First-principles data

rev-vdW-DF2//r²SCAN+rVV10 predicts that bis(cyclopentadienyl)dimethylhafnium adsorbed on a full inhibitor layer of aniline (bound by aniline → C6H6N* + ½ H2; 2.0 per nm²), less one molecule per cell, on bare tungsten(110) (1.48 nm² cell) (remark: not checked against measurements) has an E_ads of the molecule (negative = bound) of -1.53 eV.
rev-vdW-DF2//r²SCAN+rVV10 gives bis(ethylcyclopentadienyl)ruthenium adsorbed on a full inhibitor layer of hexamethyldisilazane (bound by SiMe3(NHSiMe3) → Si2C6H18N* + ½ H2; 1.7 per nm²), less one molecule per cell, on bare TiN(100) (1.78 nm² cell) (remark: not checked against measurements) an E_ads of the molecule (negative = bound) of -1.16 eV.
rev-vdW-DF2//r²SCAN+rVV10 gives MoCl5 adsorbed on bare Ru(0001) (1.01 nm² cell) (remark: this method missed its lab check on desorption) an E_ads of the molecule (negative = bound) of -5.23 eV.
HSE06-D3(BJ)//r²SCAN+rVV10 predicts that TiI4 adsorbed on methylated a-SiO₂ representing SiOCH, with surface densities of 2.8 nm⁻² for Si-CH₃ and 1.4 nm⁻² for OH (1.45 nm² cell) (remark: not checked against measurements; one patch of a glass that a learned potential made; the slab may have a lower form) has an E_ads of the molecule (negative = bound) of -0.92 eV.
rev-vdW-DF2//r²SCAN+rVV10 predicts that bis(ethylbenzene)molybdenum adsorbed on a full inhibitor layer of acetylacetone (enol) (bound by Hacac + NH2* → C5H7O2* + NH3; 3.4 per nm²), less one molecule per cell, on a-Si₃N₄ with 4.3 NH₂/nm² and 4.3 NH/nm² (1.16 nm² cell) (remark: not checked against measurements; crowded by its periodic images; one patch of a glass that a learned potential made; the slab has a lower form) has an E_ads of the molecule (negative = bound) of -0.86 eV.
r²SCAN+rVV10 predicts that tetrakis(dimethylamido)hafnium adsorbed on a full inhibitor layer of trimethoxy(propyl)silane (bound by Si(nPr)(OMe)3 + H* → SiC5H13O2* + CH4O; 2.5 per nm²), less one molecule per cell, on amorphous HfO2 with 6.7 OH per nm² (1.19 nm² cell) (remark: not checked against measurements; one patch of a glass that a learned potential made) has an E_ads of the molecule (negative = bound) of -0.93 eV.
r²SCAN+rVV10 predicts that tetrakis(dimethylamido)hafnium adsorbed on a full inhibitor layer of ethanol (bound by EtOH + OH* → C2H5O* + H2O; 5.4 per nm²), less one molecule per cell, on amorphous Al₂O₃ with 7.2 OH/nm² (1.11 nm² cell) (remark: not checked against measurements; one patch of a glass that a learned potential made; the slab has a lower form) has an E_ads of the molecule (negative = bound) of -0.87 eV.
optB88-vdW//r²SCAN+rVV10 gives bis(tert-butylimido)bis(dimethylamido)molybdenum adsorbed on a full inhibitor layer of acetylacetone (enol) (bound by Hacac → C5H7O2* + ½ H2; 3.3 per nm²) on bare molybdenum(110) (1.54 nm² cell) (remark: not checked against measurements) an E_ads of the molecule (negative = bound) of -0.99 eV.
optB88-vdW//r²SCAN+rVV10 predicts that bis(ethylcyclopentadienyl)ruthenium adsorbed on a full inhibitor layer of acetylacetone (enol) (bound by Hacac → C5H7O2* + ½ H2; 2.7 per nm²) on bare copper(111) (1.48 nm² cell) (remark: not checked against measurements) has an E_ads of the molecule (negative = bound) of -0.89 eV.